Calculated properties

Task: estimate the rev-vdW-DF2 result for the reaction Rh(acac)3* + H* → Rh(acac)2* + Hacac* on Rh(111) (Hacac: acetylacetone (enol), acac: acetylacetonate) (remark: this method missed its lab check; only an estimate, as no saddle converged).
Answer: activation energy Ea (reference: reactants adsorbed separately) 1.58 eV

Q: What does rev-vdW-DF2 give for the reaction Si2H6* + Cl* → SiH3SiH2* + HCl* on Mo/Si-terminated tetragonal MoSi2(110) (remark: this method missed its lab check; an adsorbate has partly split)?
A: The activation energy Ea (reference: reactants adsorbed separately) is 1.09 eV.